Computed values

| Formula | Symmetry | Case | Functional | Remark | Result |
|---|---|---|---|---|---|
| SrAsF5 | Pbcm | - | r²SCAN | - | electronic contribution to the dielectric constant 2.41; ε_ion 10.4; optical index n 1.55; refractive index anisotropy (Δn) 0.070; normal-incidence reflectance below the band gap 0.047; electronic dipole polarizability 7.93 Å³ per formula unit |
| Sb2O2(SO4) | No. 18 | - | r²SCAN and r²SCAN+rVV10 | signs depend on the cell's orientation | electronic contribution to the electro-optic coefficient r41 -0.31 pm/V; electronic contribution to the electro-optic coefficient r52 -0.32 pm/V; electronic contribution to the electro-optic coefficient r63 -0.27 pm/V |
| YCuSb2 | No. 129 | - | r²SCAN | - | ΔSC 0.042 meV; λL 46 nm; coherence length 3000 nm; electronic heat capacity coefficient renormalised by electron-phonon coupling 4.3 mJ/(K² mol of formula units); density of states at the Fermi level for both spins 0.32 per eV per atom; unscreened plasma energy ħω_pl 5.1 eV |
| Ag2PbGeS4 | Ama2 | electrons | HSE06 with spin–orbit coupling | - | Seebeck coefficient (1e+18 cm⁻³ doping, 300 K) -562 μV K⁻¹; Seebeck coefficient (1e+19 cm⁻³ doping, 300 K) -367 μV K⁻¹; Seebeck coefficient (1e+20 cm⁻³ doping, 300 K) -189 μV K⁻¹; Seebeck coefficient (1e+21 cm⁻³ doping, 300 K) -52 μV K⁻¹ |
| YbZnPb | P63mc | - | r²SCAN | - | minimum zinc–lead bond distance d_min 2.81 Å; minimum ytterbium–zinc bond distance d_min 3.06 Å |
| lapieite (CuNiSbS3) | - | - | r²SCAN | - | average high-frequency dielectric constant ε∞ 18.36 |
| Bi2MgHfO6 | No. 146 | - | r²SCAN | signs depend on the cell's orientation | second-order nonlinear coefficient d31 -7.78 pm/V; second-order nonlinear coefficient d22 -3.91 pm/V; second-order nonlinear coefficient d33 -3.66 pm/V; second-order nonlinear coefficient d11 -1.39 pm/V |
| Sr3Ga3NbSi2O14 | P321 | - | r²SCAN | - | specific heat at constant volume at 298 K 0.494 J/g·K |
| MgSnSe2 | No. 166 | - | r²SCAN | - | vib. free energy (50 K) 21 meV per atom; vib. free energy (100 K) 14 meV per atom; vib. free energy (200 K) -13 meV per atom; vib. free energy (298 K) -51 meV per atom; vib. free energy (600 K) -214 meV per atom; vib. free energy (1000 K) -489 meV per atom |
| Te2Se | No. 160 | - | r²SCAN+rVV10 and r²SCAN | - | elastic constant C11 68.6 GPa; elastic constant C12 22.0 GPa; elastic constant C13 14.1 GPa; elastic constant C33 32.2 GPa; elastic constant C44 6.8 GPa; elastic constant C14 -1.5 GPa |
| M-fergusonite TbNbO4 | - | at a temperature of 600 K | r²SCAN | - | upper cut-off frequency enclosing 50% of the integrated spectral thermal conductivity κ(ω) for 100 nm grains 83 1/cm; upper cut-off frequency enclosing 90% of the integrated spectral thermal conductivity κ(ω) for 100 nm grains 409 1/cm |
| RhVO4 | No. 109 | - | r²SCAN | - | computed VBM–CBM gap 0.37 eV |
| SrGa2O4 | No. 4 | - | r²SCAN | - | elastic constant C46 0.7 GPa |
| monoclinic CoGe | C2/m | at 300 K | r²SCAN | - | third-order anharmonic force in classically sampled thermal configurations as a percent of the harmonic force 18; four-phonon share of heat-carrying phonon scattering in per cent 5; coherences' conductivity κC as a percentage of total lattice thermal conductivity 7 |
| BaNiF4 | Cmc21 | at 300 K | r²SCAN+U | - | frequency at which the normalised accumulated lattice thermal conductivity reaches 50% 38 1/cm; frequency at which the normalised accumulated lattice thermal conductivity reaches 90% 177 1/cm |
| ordered In0.125Ga0.875As | No. 216 | In 3d level, reference: indium, in space group 139 | r²SCAN | - | EB measured from E_VBM 443.84 eV; BE shift -0.06 eV; initial-state term of the binding energy shift ΔEB -0.58 eV; core-level shift due to final-state effects 0.52 eV |